Simulation summary

| Crystal | Symmetry | Functional | Remark | Highest Γ-point phonon frequency [cm⁻¹] |
|---|---|---|---|---|
| hexagonal CaTe | No. 194 | r²SCAN | without LO-TO splitting | 173 |
| monoclinic In2Pb2S5 | No. 12 | r²SCAN | without LO-TO splitting | 293 |